{"formula": "KSiF₅·H₂O", "sg": "Cmme", "xc": "DFT-HSE06", "calculated band gap [eV]": 9.2}
{"formula": "BaMnO2", "sg": "P3121", "xc": "DFT-HSE06", "calculated band gap [eV]": 2.3}
{"formula": "calcium cobalt oxide Ca₂CoO₄", "sg": "I4/mmm", "xc": "DFT-r2SCAN", "calculated band gap [eV]": 0.0}
{"formula": "Li2HfN2", "sg": "P-3m1", "case": "start: r²SCAN", "xc": "GW (G0W0@r2SCAN)", "calculated band gap [eV]": 3.2}
{"formula": "cesium gold oxide CsAuO₂", "sg": "Immm", "xc": "r2SCANh", "calculated band gap [eV]": 2.9}
{"formula": "scandium zinc phosphide ScZn₃P₃", "sg": "P6₃/mmc", "xc": "DFT-HSE06", "calculated band gap [eV]": 0.9}
{"formula": "magnesium indium gallium oxide Mg₂InGaO₅", "sg": "P6₃mc", "xc": "DFT-r2SCAN", "calculated band gap [eV]": 2.8}
{"formula": "Au₄P₂S₆", "sg": "C2/m", "xc": "DFT-HSE06", "calculated band gap [eV]": 0.9}
{"formula": "ScAlCO", "sg": "P-3m1", "xc": "DFT-HSE06", "calculated band gap [eV]": 1.1}
{"formula": "calcium magnesium antimonide CaMg₂Sb₂", "sg": "P-3m1", "xc": "DFT-HSE06", "calculated band gap [eV]": 1.4}
{"formula": "TmTa3O6", "sg": "R32", "xc": "DFT-HSE06", "remark": "4f levels left out", "calculated band gap [eV]": 2.2}
{"formula": "cesium hafnium fluoride Cs₂HfF₆", "sg": "Fm-3m", "xc": "HSEsol", "calculated band gap [eV]": 9.4}
{"formula": "cadmium arsenide CdAs₂", "sg": "I4₁22", "xc": "r2SCAN+rVV10", "calculated band gap [eV]": 0.6, "measured": "band gap = 1.0 eV (tetragonal)"}
{"formula": "CsAg2I2Cl", "sg": "P4/mmm", "xc": "r2SCAN+rVV10", "calculated band gap [eV]": 2.0}
{"formula": "pyrite IrO₂", "xc": "DFT-PBE", "calculated band gap [eV]": 0.0, "measured": "IrO2 (rutile, P42/mnm): band gap = 0 eV (metallic, no gap)"}
{"formula": "SBr2", "sg": "P21", "xc": "DFT-HSE06", "calculated band gap [eV]": 2.1}